Calculated properties

- CH<sub>3</sub>N(CH<sub>3</sub>)CH<sub>2</sub>C(CH<sub>3</sub>)O on the Al/Cu-terminated (101) facet of the θ phase of CuAl<sub>2</sub>: rev-vdW-DF2 longest C-N bond length within the adsorbate 1.50 Å